| formula | symmetry | system | theory | surface energy [J m-2] |
|---|---|---|---|---|
| SrNi2Pt3 | P6/mmm | (11-20) surface | r²SCAN | 1.7 |
| AgHg2BS4 | Pmn21 | (210) surface | r2SCAN+rVV10 | 0.4 |
| Nb2Sr3O7 | Cmcm, orthorhombic | (100)-oriented surface | r²SCAN | 0.8 |
| PbGe2I6 | R-3m, rhombohedral | (0001)-oriented surface | r2SCAN+rVV10 | 0.1 |